DFT results

α-PbO₂-type TiO₂ supercell of 8 formula units with 1 O replaced by N and another 1 by F, lowest arrangement found, stress-free by DFT (LDA) (remark: the same calculation in r2SCAN+rVV10 missed its lab check; these methods wrongly put other TiO2 phases below rutile; the α-PbO2-type cell's phonons weren't tested) -> E_rel (rutile reference) -18.0 meV per formula unit